Computed values

r2SCAN+rVV10 gives the reaction SiMe2(tBu)(NMe2) → C8H20NSi* + H* (by C-H scission; SiMe2(tBu)(NMe2) = (tert-butyl)(dimethylamino)dimethylsilane) on bare Ru(0001) (1.01 nm² cell) a Bader atomic charge of the Ru atom taking part in the reaction, at the transition state of 0.06 e, a Bader atomic charge of the C atom taking part in the reaction, at the transition state of -0.95 e and a Bader atomic charge of the H atom taking part in the reaction, at the transition state of -0.01 e.